Computed values

At the rev-vdW-DF2 level, the reaction Ir(acac)2* + O* → Ir(acac)* + CH3C(O)2CHC(CH3)O* on Ir(111) (acac: acetylacetonate) (remark: the saddle is only one stage's, and another may be higher; a lower path, on which other bonds change too, may exist; a much lower path may exist; DFT didn't follow the whole path) shows a length of the breaking Ir-O bond in the transition state of 2.15 Å, a dTS(C-O), forming bond of 1.94 Å, a TS imaginary mode frequency with a frozen slab (absolute value) of 230 cm^-1, a net atomic Bader charges summed over the adsorbate in the transition state of -1.19 e and a ZPE correction to the forward barrier of -0.13 eV.